{"formula": "InBi16GdAs6Te18", "sg": "P1, no. 1", "xc": "r2SCAN+rVV10", "remark": "the magnetic order is undecided", "largest atomic moment [μB]": 7.03, "magnetisation [T]": 0.06, "lead of parallel spins over the best other order [meV per magnetic atom]": -1}
{"formula": "Ga20La21", "sg": "Cmmm, no. 65", "xc": "r2SCAN+rVV10", "remark": "the magnetic order is undecided", "largest atomic moment [μB]": 0.18, "magnetisation [T]": 0.04, "size of the spin polarisation at Fermi level [%]": 32}
{"formula": "Co27Mn26Y", "sg": "Pm-3m, no. 221", "xc": "r2SCAN", "largest atomic moment [μB]": 3.15, "magnetisation [T]": 1.97, "size of the spin polarisation at Fermi level [%]": 77, "lead of parallel spins over the best other order [meV per magnetic atom]": 15}
{"formula": "Fe3Co2Ge3", "sg": "Cmcm", "xc": "r2SCAN", "largest atomic moment [μB]": 2.77, "magnetisation [T]": 0.00, "size of the spin polarisation at Fermi level [%]": 0.00}